Calculated properties

MgCuPI (space group Pmm2) was studied in LDA (remark: doubtful), where its average DOS within approximately ±0.4 eV of the Fermi level equals 0.417 states/eV per atom.
Within r²SCAN, cubic Si7C (space group P-43m, no. 215) is found to have an average DOS within approximately ±0.4 eV of the Fermi level of 0.050 states/eV per atom.
Within LDA, Si substituting for Al in CoAl (space group P213) (25% Si) is found to have an average DOS within approximately ±0.4 eV of the Fermi level of 0.860 states/eV per atom.
A substitutional P impurity at the O site (PO) in cubic iridium oxide IrO2 (space group Pa-3, no. 205) (6.25% P) was studied in r²SCAN, where its average DOS within approximately ±0.4 eV of the Fermi level equals 0.587 states/eV per atom.